Crystal & Symmetry & Theory & Remark & Highest zone-center phonon frequency [cm⁻¹] \\
\hline
Ga(SO4)F & Cm & r2SCAN+rVV10 & without LO-TO splitting & 1164 \\